Formula; Symmetry; Case; Functional; Remark; Result
orthorhombic Mo₂C; -; geometry optimized at the r²SCAN level, axis convention a < c < b; r²SCAN+SOC + Boltzmann transport with a constant mean free path; the same calculation in r2SCAN missed its lab check; "Hall carrier concentration nH at 295 K (from the magnitude of the mean RH) 4.67 ×10²² cm⁻³; Hall mobility per nm of mean free path at 295 K 1.22 cm² V⁻¹ s⁻¹"
Al₂O₃; -; primary Al recoil, corundum lattice, primary knock-on atom with 6 bonds to O, 190-atom simulation cell at 0 K, initial velocity along [1 -0.1 -0.9 0.02], 42° off the direction of a bond partner, impact parameter 0.5 Å for the Al atom 2.8 Å ahead, one run at a recoil energy of 88.7 eV; r²SCAN molecular dynamics; -; "recoil atom kinetic energy after 35.67 fs 0.38 eV; recoil atom kinetic energy after 53.36 fs 0.56 eV; recoil atom kinetic energy after 80.46 fs 0.19 eV; recoil atom kinetic energy after 120.91 fs 0.52 eV; recoil atom kinetic energy after 181.57 fs 0.72 eV; recoil atom kinetic energy after 272.38 fs 0.07 eV"
Al(NH₂)₂ + NH₂ dissociation channel of the isolated Al(NH₂)₃ molecule; -; -; CCSD(T)//ωB97X-D3(BJ); not checked against measurements; bond dissociation energy at 0 K 4.60 eV
gas-phase dissociation WCp2H⁺ → WCp2 + H⁺; -; -; ωB97M-V//ωB97X-D3(BJ); not checked against measurements; ΔE_diss(0 K) 10.58 eV
NbI* + H* → Nb* + HI* on an Si-terminated NbSi₂(10-12) slab; -; -; optB88-vdW//rev-vdW-DF2; "this method puts whole depositions too far uphill; the surface itself rearranges"; reaction energy with each species adsorbed separately 2.42 eV
amorphous Si3N4 with 4.3 NH2 and 4.3 NH per nm²; -; Mo(C6H6)2 adsorbed, 1.16 nm² cell; r²SCAN+rVV10; "one patch of a glass that a learned potential made; the slab has a lower form"; "change in the cell's dipole moment on adsorption (positive if its positive end points outward) 0.09 e Å; zero-point energy (ZPE) contribution to the adsorption energy 0.03 eV; entropy change upon adsorption within the harmonic approximation, T = 250 °C, p = 1 bar -168 J/(mol K)"
beta-Ga2O3; C2/m; Sn on Ga's site next to a vacancy of Ga, in its lowest form at each charge; HSE06; not checked against measurements; "ΔV_rel (q = -2, EF = EV) 8.1 Å^3; relaxation volume in charge state -2 with the Fermi level at the conduction band minimum -6.8 Å^3; strain derivative of the defect formation energy, dE_f/dε, for biaxial tension in the (001) plane, q = -2, EF at the VBM -27 meV/%; linear coefficient of E_f(ε) for uniaxial stress in the [100] direction, ε > 0 in tension, charge state -2, εF at the VBM -92 meV/%"
monoclinic HfO₂; P2₁/c; oxygen vacancy adjacent to a lanthanum-on-hafnium substitution, charge +1, on the O site with 3 Hf at 2.04 to 2.14 Å, atom: O with 4 Hf at 2.10 to 2.42 Å, 2.1 Å from the defect; r²SCAN ΔSCF; such values missed their lab check; "O 1s core-level shift relative to the same site in the perfect crystal 0.75 eV; O 1s core-level binding energy shift relative to the average over O sites in the perfect crystal 0.99 eV; initial-state term of ΔEB(O 1s) (defective minus perfect crystal, same site) 0.84 eV; final-state contribution to the O 1s core-level shift relative to the same site in the perfect crystal -0.09 eV"
bare amorphous InGaZnO4; -; N atom (bonded to 3 C and In) of intact adsorbed (3-dimethylaminopropyl)dimethylindium, coverage 0.86 per nm²; r²SCAN+rVV10; "one small patch, and a learned potential made the glass; partly dissociated, with a bond stretched by over 18%; at best metastable, as a reacted form is lower"; "min. N-C bond distance 1.47 Å; longest N–C bond length 1.49 Å; d_N-In 2.34 Å; height z (z = 0 at the top heavy atom of the adsorbate-free surface) 2.5 Å"
wurtzite AlN with Zn on 16.7% of the cation sites and Si on 16.7% of the cation sites; -; stress-free, one quasi-random Al32Zn8Si8N48 cell, uniform polarization reversal through the layered hexagonal structure; LDA; "the same calculation in r2SCAN+rVV10 missed its lab check; real films switch at far lower fields"; "forward-switching intrinsic Ec, from the steepest gradient of the energy–polarization path 36.4 MV/cm; backward intrinsic coercive field (maximum-slope estimate from the switching path) 36.3 MV/cm"
P-doped t-Hf₀.₅Zr₀.₅O₂ (P42/nmc) with 12.5% of cation sites substituted and 3.12% of cation sites vacant for charge compensation; -; stress-free, Zr₁₄Hf₁₃P₄O₆₄ SQS supercell, one configuration; r²SCAN+rVV10; the tetragonal cell is distorted, and is tetragonal only on average; "mean Z* of P 4.10 e; mean Z* of Hf 5.22 e; mean Z* of Zr 5.28 e; mean Z* of O -2.47 e"
pristine Ru(0001); -; S atom (bonded to 2 O, and to Ru of the surface) of intact adsorbed SO2, adsorption density 0.99 nm⁻²; PBEsol ΔSCF on r²SCAN+rVV10 geometries; not checked against measurements; S 2p3/2 chemical shift from sulfur bonded to 2 O in the free SO₂ molecule, vacuum-referenced by adding the adsorbate-free surface's work function -5.09 eV
interstitial B at the coincidence interface of Al3Sc(111) with N-terminated TiN(111); -; one solute atom per 0.87 nm², matched at 1:4 surface cells, rotated by 0°, TiN strained by -3.4% and -3.4%; r2SCAN; "not checked against measurements; an idealized interface, with no sites tried inside the TiN; the conductor would break within itself first"; bulk-to-free-surface segregation energy of an interstitial solute, bulk Al₃Sc to Al₃Sc fracture surface (negative ⇒ segregation favoured) -1.05 eV
dried amorphous SiO₂ surface exposing strained Si sites (free OH density 1.4 nm⁻²); -; reaction SiH3Me → SiCH5* + H* (SiH3Me = methylsilane), in-plane cell area 1.45 nm², pressure of the gas 10 Pa; transition-state theory on optB88-vdW//r²SCAN+rVV10; "r2SCAN+rVV10 missed its lab check on sticking probabilities; one patch of a glass that a learned potential made; the slab has a lower form; with estimated vibrations"; log10(k/s⁻¹) from the adsorbed state at 250 °C 6.7
gas-phase reaction Hf(OMe)3(SH) → Hf(OMe)3 + SH; -; -; r²SCAN-D4//PBE0-D3(BJ); not checked against measurements; bond dissociation enthalpy (BDE) at 298 K 390.0 kJ/mol
neutral loss of H from rearranged gaseous TiH₂Cl⁺ yielding the fragment ion TiHCl⁺; -; -; ωB97M-V//ωB97X-D3(BJ); not checked against measurements; ΔE_diss(0 K) 2.90 eV